Within PET-OMat-S+D3(BJ) (machine-learned potential), Fe substituting for Mo in 2H-MoS2 (P63/mmc) (1 in 8) is found to have an energy of substitution of 2.40 eV.
The neutral V_P defect in AlInP2 (No. 115) (relative to the pure elements, supercell of 32 atoms) was studied in PET-OMat-S (machine-learned potential), where its defect formation energy equals 2.72 eV.